AlC2Hf4Se [No. 187], neutral Se monovacancy (VSe), 32-atom supercell, referenced to the pure elements by SCAN (remark: doubtful: it includes the strain energy of another functional's geometry) => defect formation energy 3.71 eV
Al2Ca2Ga [No. 12], neutral Ca monovacancy (VCa) (15-fold site), 30-atom supercell, referenced to the pure elements by SevenNet-0 (machine-learned potential) => defect formation energy 1.91 eV
RaHN [I4mm], neutral N vacancy, 24-atom cell, from the pure elements by r²SCAN => defect formation energy 1.76 eV
Sc4Ga2CN [P-3m1], neutral Ga-on-Sc antisite (next to 3 N), 32-atom cell, from the pure elements by PET-OMAD-S (machine-learned potential) => defect formation energy 2.77 eV
GaSSe [No. 1], neutral Se monovacancy (VSe) (2-fold site), 36-atom supercell, referenced to the pure elements by HSE06 (remark: doubtful: it includes the strain energy of another functional's geometry) => defect formation energy 0.70 eV
Al3N2P [No. 119], neutral P monovacancy (VP), 54-atom supercell, referenced to the pure elements by PBEsol => defect formation energy 0.83 eV
Cd3Zn3S4Te2 [P3m1], neutral S vacancy (site 2 of 4), 36-atom cell, from the pure elements by r²SCAN+rVV10 => defect formation energy 3.41 eV
S10Sn2Ti2Zr [No. 156], neutral S monovacancy (VS) (site 7 of 10), 45-atom supercell, referenced to the pure elements by r²SCAN+rVV10 => defect formation energy 2.01 eV
As4Hf2Pd4Ti [No. 1], neutral Pd-on-Hf antisite (PdHf) (15-fold site), 33-atom supercell, referenced to the pure elements by PBEsol => defect formation energy 2.38 eV
ordered PdSe0.5S1.5 [No. 7], neutral Se monovacancy (VSe), 24-atom supercell, referenced to the pure elements by r²SCAN+rVV10 => defect formation energy 2.18 eV
In4Ir3Rh [No. 139], neutral interstitial N atom (N_i), 32-atom supercell, referenced to the pure elements by r²SCAN+SOC (remark: doubtful: it includes the strain energy of another functional's geometry) => defect formation energy 3.24 eV
Rb2GeClBr3 [Immm], neutral Br vacancy (6-fold site), 35-atom cell, from the pure elements by PBEsol => defect formation energy 2.93 eV